First-principles data

We ran WC on a neutral F vacancy (6-fold site) in Rb4TlF5 (I4, No. 79) (40-atom supercell) and found that its total spin magnetic moment of the cell is 1 μ_B and its maximum atom-resolved spin moment is 0.469 μ_B. When a neutral Li vacancy (4-fold site) in Cs2Li2TiO4 (P-1, No. 2) (36-atom supercell) is calculated with DFT-PBEsol, the total spin magnetic moment of the cell is 1 μ_B and the maximum atom-resolved spin moment is 0.142 μ_B. We ran DFT-PBEsol on a substitutional Cu impurity in hcp iron (P6_3/mmc, No. 194) (1 of 36 replaced) (remark: doubtful: the cells may be in different spin or electronic states, so their differences needn't come from the stated change) and found that its total spin magnetic moment of the cell is 2.283 μ_B. We ran MS-PBEl on Ba at the Na position in NaLaOsH6 (F-43m, No. 216) (1 of 8 replaced) (remark: doubtful: the moment doesn't fit the electron count, so bands are partly filled on this k-mesh) and found that its total spin magnetic moment of the cell is 0.778 μ_B and its maximum atom-resolved spin moment is 0.040 μ_B. When Bi at the Sb position in Ba3NiSb2O9 (P-3m1, No. 164) (1 of 4 replaced) is calculated with r2SCAN+rVV10, the total spin magnetic moment of the cell is 2 μ_B and the maximum atom-resolved spin moment is 1.707 μ_B. When Sr at the Cs position in Cs2Li2HfSe4 (C222, No. 21) (1 of 8 replaced) is calculated with DFT-r2SCAN, the total spin magnetic moment of the cell is 1 μ_B and the maximum atom-resolved spin moment is 0.150 μ_B. When a neutral As vacancy (site 3 of 4) in BeAs2 (P21/c) (48-atom cell) is calculated with SCAN+rVV10, the total spin magnetic moment of the cell is 1 μ_B and the maximum atom-resolved spin moment is 0.250 μ_B. When Ga at the Zn position (4-fold site) in CrZnSF5 (P1, No. 1) (1 of 4 replaced) is calculated with DFT-PBEsol, the total spin magnetic moment of the cell is 13 μ_B and the maximum atom-resolved spin moment is 2.506 μ_B. We ran vdW-DF on P substituting for O (site 1 of 3) in brownmillerite Sr2In2O5 (Ima2) (1 in 20) and found that its total spin magnetic moment of the cell is 1 μ_B and its maximum atom-resolved spin moment is 0.628 μ_B. We ran DFT-r2SCAN on H substituting for O in Mg2GeO4 (Fd-3m) (1 in 32) and found that its total spin magnetic moment of the cell is 1 μ_B and its maximum atom-resolved spin moment is 0.166 μ_B. We ran DFT-r2SCAN on I at the Po position in K3TaSe2Po2 (Fmm2, No. 42) (1 of 8 replaced) and found that its total spin magnetic moment of the cell is 1 μ_B and its maximum atom-resolved spin moment is 0.547 μ_B. When P substituting for C in TlBC4N4 (C2/c) (1 in 16) is calculated with PBEsol+SOC, the total spin magnetic moment of the cell is 1.001 μ_B, the maximum atom-resolved spin moment is 0.347 μ_B and the largest absolute orbital contribution to an atom's magnetic moment is 0.000 μ_B. We ran BEEF-vdW on C at the N position (next to 3 Ga and 3 In) in Sc3In2GaN6 (P-3m1, No. 164) (1 of 18 replaced) and found that its total spin magnetic moment of the cell is 0.991 μ_B and its maximum atom-resolved spin moment is 0.216 μ_B. We ran DFT-r2SCAN on a neutral Si vacancy in CdSnSiO5 (C2/c, No. 15) (48-atom supercell) and found that its total spin magnetic moment of the cell is 2 μ_B and its maximum atom-resolved spin moment is 0.385 μ_B. We ran AM05 on a neutral Sc-on-Mn antisite defect in ScMnAlS4 (Imma, No. 74) (28-atom supercell) (remark: doubtful: the moment doesn't fit the electron count, so bands are partly filled on this k-mesh) and found that its total spin magnetic moment of the cell is 4.801 μ_B and its maximum atom-resolved spin moment is 4.198 μ_B. When a neutral Cd vacancy in cadmium(II) oxide (CdO) (I4/m, No. 87) (24-atom supercell) is calculated with DFT-PBEsol, the total spin magnetic moment of the cell is 2 μ_B and the maximum atom-resolved spin moment is 0.456 μ_B.